Simulation summary

At the HSE06+D3(BJ) level, C22H8NiO6S12 (P21/c) (remark: doubtful: the result may have an error that comes from the set-up or the analysis) shows an electron effective mass m* of 1.94 m0. At the vdW-DF2 level, HgMnTe2 (P3m1) (remark: not the ground state) shows a density of states within about 0.2 eV of the Fermi energy of 0.170 states/eV per atom, an average band velocity magnitude at E_F of 2.232 10⁵ m/s, a spin polarization near the Fermi level of -25.88 % and a largest local spin magnetic moment μ_spin of 4.242 μB. According to r2SCAN, HfIrAg (Cmcm) has a density of 15.04 g/cc, a mean nearest-neighbor separation of 2.709 Å, a unit-cell edge length a of 4.485 Å, a cell parameter along the b axis of 8.886 Å, a length of lattice vector c of 5.304 Å and a mean distance between the silver site and the 12 closest atoms of 2.930 Å. At the LDA+U level, Cs2UO2Cl4 (cesium uranyl chloride) (C2/m) (+1.5% (001) biaxial strain) (remark: doubtful) shows an orientationally averaged effective hole mass (harmonic average) of 3.980 m0. According to r2SCAN, MgO4 (P2/m) (remark: doubtful: a missing or small moment may come from starting with too little spin, or none) has a density of states within about 0.2 eV of the Fermi energy of 0.420 states/eV per atom. According to PET-OMat-S (machine-learned potential), Ni3Fe (P63/mmc) has a Debye temperature Θ_D from the average sound velocity of 478.3 K. Experiment gives Ni3Fe (phase not stated) a Debye temperature of 400 K (calorimetric, approximate value, specific heat). At the r2SCAN level, SnHg4SeTe4 (I4/mmm) shows a density of 8.932 g/cc, a mean nearest-neighbor separation of 3.007 Å, a unit-cell edge length a of 4.251 Å, a length of lattice vector c of 31.07 Å and a mean distance between the mercury site and the 6 closest atoms of 3.044 Å. According to PBEsol, Ag3VSe4 (Imm2) has a formation enthalpy of -0.20 eV atom⁻¹. According to HSE06, MnPdP (Pmmn) (up-up-down-down magnetic structure) has a theoretical energy band gap of 0.00 eV. According to r2SCAN+rVV10, CSe2 (P42/mnm) (at 4 GPa, started as P42/mnm) has a V/N of 22.9 Å³ per atom. At the r2SCANh level, Sn2MgO3 (Pmn21) (+2% biaxial strain in the (001) plane) shows a theoretical energy band gap of 2.23 eV. According to PBEsol, ordered Nb3Al0.5Ga0.5C (Amm2) (+1% (010) biaxial strain) has a V/N of 14.8 Å³ per atom.